amorphous InGaZnO4 cooled from the melt at 3 K/ps, In atom (neighbours O at 2.04, 2.14, 2.28, 2.41 and 2.58 Å; H at 1.78 Å; nearest metal In at 3.14 Å; 1.78 Å from the defect) at an O vacancy holding one H (charge -1; as H on metal; the missing O was bonded to 2 In and 1 Zn; nearest metals Zn at 1.4 Å, Ga at 1.5 Å, In at 2.4 Å, Zn at 2.9 Å and Zn at 3.5 Å) by HSE06 ΔSCF on r2SCAN geometries (remark: not checked against measurements; a learned potential made the glass; metals trap two of the electrons, and in HSE06 such forms are almost never as stable as charge +1; without the cell's charged background, about 0.2 eV higher per unit of positive charge) → In 3d chemical shift in binding energy, referenced to the average of all In sites in the defect-free film 0.22 eV